{"formula": "lead mercury tin sulfide Pb2HgSn3S6", "sg": "C2/m", "xc": "DFT (r2SCAN)", "cell volume per atom [A^3/atom]": 25.8}
{"formula": "zirconium molybdenum sulfide ZrMoS4", "sg": "C2/m", "xc": "DFT-LDA", "cell volume per atom [A^3/atom]": 18.3}
{"formula": "VHfSe2Te2", "sg": "P3m1", "case": "at 1.5 GPa", "xc": "DFT-LDA", "average DOS within approximately ±0.2 eV of the Fermi level [states/eV per atom]": 0.540, "spin polarization near the Fermi level [%]": 61.99, "maximum spin magnetic moment on a single atom [Bohr magnetons]": 1.428}
{"formula": "LiH2I", "sg": "P2_1/m", "xc": "rev-vdW-DF2", "theoretical smallest valence-to-conduction band gap at the same k-point [eV]": 4.803}